DFT results

Crystal & System & Theory & Remark & Shortest bond length Ir-Ir [Å] & Longest bond length Ir-Ir [Å] & Bond length Ir-O (to the adsorbate) [Å] \\
\hline
pristine iridium (111) substrate & surface Ir atom (bonded to 9 Ir, and to O of the adsorbate; 0.1 Å above the adsorbate-free surface's top heavy atom; one of 3 alike) beside intact adsorbed O3, coverage 0.98 × 10¹⁴ cm⁻² & r2SCAN+rVV10 & at best metastable, as a reacted form is lower & 2.67 & 2.80 & 1.98 \\